With PBE+D3, we obtain for a two-dimensional crystal of Bi4S3Se3 (space group C2/m, monoclinic) (2 monolayers) an electron affinity of 5.20 eV.

With PBE, we obtain for a sheet of Bi2SeTe2 an electron affinity of 3.76 eV.

With PBE, we obtain for a (110) film of Cs2PtBr6 (about 8 Å thick (on the ordered crystal's own axes), with I for the outermost Br) an electron affinity of 4.71 eV.

With HSE06@PBE, we obtain for the (010) surface of RbK5Cl6 (space group C2/m) (6.7 Å film) an electron affinity of 1.35 eV.

With PBE, we obtain for the γ-AlLiO2 (001) surface (9.4 Å thick layer) an electron affinity of 2.49 eV.

Calculations on a two-dimensional crystal of Ga2Al2TeSeS2 with HSE06@PBE (remark: doubtful) yield an electron affinity of 3.79 eV.

With r2SCAN, we obtain for the scheelite-type YAsO4 (001) surface (space group I41/a, tetragonal) (5.6 Å thick layer) an electron affinity of 3.15 eV.

Calculations on the CrCdTe2 (010) surface (space group R3m, rhombohedral) (4.5 Å thick layer) with PBEsol yield an electron affinity of 4.17 eV.

Calculations on a two-dimensional crystal of Ge4H with PBEsol yield an electron affinity of 4.07 eV.

Calculations on a sheet of Sn2GeSe6 (space group C2/m) (1 layer) with r2SCAN+rVV10 yield an electron affinity of 5.51 eV.

With r2SCAN+D3(BJ), we obtain for a two-dimensional crystal of BiSb3Se2Te4 (space group Cm, monoclinic) (2 monolayers) (remark: doubtful) an electron affinity of 4.37 eV.

Calculations on the NbTaAsP (010) surface (space group Imm2, orthorhombic) (3.4 Å thick layer) with PBE yield an electron affinity of 4.75 eV.